When Mn2AlPd9 (No. 164) is calculated with DFT-HSE06, the magnetic moment per atom is 0.88 μB per atom.
We ran BEEF-vdW on 2H-vanadium(IV) selenide (No. 194) and found that its magnetic moment per atom is 0.33 μB per atom.
We ran DFT-PBEsol on Pb2Fe2OS2F2 (No. 139) (external pressure of 2 GPa) and found that its magnetic moment per atom is 0.77 μB per atom.
When Mg3VO4 (No. 13) ((100) biaxial strain, ε∥ = -3.6%, ε⊥ = 0) is calculated with DFT-r2SCAN, the magnetic moment per atom is 0.00 μB per atom.
When NaAgFeBr4 (P2/m) is calculated with LAK, the magnetic moment per atom is 0.57 μB per atom.
We ran DFT (LDA) on MoCo3 (I4/mmm) and found that its magnetic moment per atom is 0.27 μB per atom.
When FeCo4 (R-3m) is calculated with DFT-PBEsol, the magnetic moment per atom is 1.77 μB per atom. Experiment gives Fe0.2Co0.8 (alloy) a saturation moment per atom of 1.95 μB.
We ran r²SCAN+D3(BJ)-ATM on TiAlO3 (No. 148) and found that its magnetic moment per atom is 0.20 μB per atom.